First-principles data

Pt5 W1 (P4/mmm) (at the lattice parameters of CrPt5) was studied in r²SCAN (remark: doubtful: the average over energy may be far from the value at the Fermi level itself, and can even change the other way), where its DOS within ~0.2 eV of EF equals 1.153 states/eV per atom.
Sr3Sc2O6 (I4/mmm) (+6.75% shear strain between [100] and [001]) was studied in EV93, where its hole effective mass (harmonic mean over directions) equals 1.369 m_e.
Within PET-MAD-S 1.6 (machine-learned potential), BePb4SSe4 (I4/m) is found to have a lowest zone-centre optic mode frequency (negative when imaginary) of -283.4 cm^-1.
Al2 Ga1 Ir6 Zn3 (Cmmm) was studied in PET-OMat-S (machine-learned potential), where its mean atomic volume equals 13.9 Å3/atom.
Au1 Co1 Cu1 Ni2 (P4mm) (ε_biax = -1.6% in the (001) plane) was studied in PBEsol, where its net spin moment equals 0.50 Bohr magnetons per atom.
Ag2 Ba1 Ga1 Se4 (I-42m) was studied in PBEsol, where its mean atomic volume equals 25.0 Å3/atom.
Within WC+SOC, CaAg2S2 (P-3m1) (at 10 GPa) is found to have an electron effective mass m* of 0.17 m_e.
Hg3Zn2CdS3Se3 (Cm) was studied in HSE06, where its theoretical Eg^dir equals 0.937 eV.
Within DSH, NaTiSe4 (P21/c) (+2% biaxial strain in the (010) plane) is found to have a theoretical Eg of 2.10 eV.
Within HSE06, Al1 Mg1 Ni2 (Fm-3m) is found to have a DOS within ~0.2 eV of EF of 0.422 states/eV per atom, an average Fermi velocity of 7.913 10⁵ m/s, a G_VRH of 40.60 GPa, a VRH Young's modulus of 110.3 GPa, a total-energy difference E − E_P4/mmm of 32.31 meV per atom and a Poisson's ratio from the Hill-averaged bulk and shear moduli of 0.359.
As1 Na2 P1 Zn2 (P-4m2) was studied in PET-OMAD-S (machine-learned potential), where its G_VRH equals 14.79 GPa, its VRH Young's modulus equals 40.68 GPa, its c11 equals 77.62 GPa, its c12 equals 54.40 GPa, its c13 equals 30.35 GPa and its c33 equals 102.3 GPa.
Au2 La1 Pt1 (C2/c) (ε_[100] = +1.6%, uniaxial) was studied in r²SCAN, where its DOS within ~0.2 eV of EF equals 0.364 states/eV per atom, its energy relative to the unstrained structure equals 1.067 meV per atom and its σ (uniaxial, tension positive) equals 1.015 GPa.
Within r2SCAN+rVV10, B2NSb (P3m1) is found to have a formation enthalpy of 0.76 eV/atom.
Al1 Cu3 Ni3 Ru1 (R3m) was studied in PET-OMat-S (machine-learned potential), where its lowest zone-centre optic mode frequency (negative when imaginary) equals 95.12 cm^-1.
Ge1 La1 Ru2 Si1 (I4mm) was studied in HSE06, where its theoretical Eg equals 0.00 eV.
B2 Ba2 Ca1 O6 (R-3m) was studied in MACE-MPA-0+D3(BJ) (machine-learned potential), where its formation enthalpy equals -3.06 eV/atom.
Cd3HgSeS3 (Imm2) was studied in HSE06, where its energy relative to the ordered Amm2 structure equals 4.505 meV per atom.
Within HSE06, In2Au4BiSb (Amm2) is found to have a theoretical Eg of 0.00 eV.
Within LDA, Mn3ZnC2 (P63/mmc) (no spin) is found to have a DOS within ~0.4 eV of EF of 1.162 states/eV per atom.
Within HSE06, Hf2 In1 Te4 (P2/m) is found to have a Debye temperature (elastic) of 161.7 K.
C4 Ti5 (I4/m) was studied in MACE-MPA-0 (machine-learned potential), where its c44 equals 143.5 GPa, its Poisson's ratio from the Hill-averaged bulk and shear moduli equals 0.222, its longitudinal wave speed cL in a polycrystal equals 9.678 km/s, its vt (polycrystal) equals 5.788 km/s and its Debye temperature (elastic) equals 849.9 K.
Within EAM (force field), Co6 W7 (R-3m) is found to have a mean atomic volume of 14.2 Å3/atom.
Nb1 O6 Si2 (P-31m) ([0001] axis strained by +1.5%, remaining dimensions unchanged) was studied in r2SCAN+rVV10, where its DOS within ~0.2 eV of EF equals 0.658 states/eV per atom.
Within PBEsol, L21 VFe2Al (ε_biax = -1% in the (001) plane) is found to have a lowest zone-centre optic mode frequency (negative when imaginary) of 237.9 cm^-1.